Q: What does r²SCAN give for Ta₈BP₃ (P422, tetragonal)?
A: The energy of formation is -0.65 eV per atom.